Computed values

At the SevenNet-l3i5 (machine-learned potential) level, WGe (P213) (remark: without LO-TO splitting) shows a highest zone-center phonon frequency of 233 cm⁻¹. According to SevenNet-0 (machine-learned potential), Ir3CoTa2 (R-3m) has a bulk modulus of 282 GPa.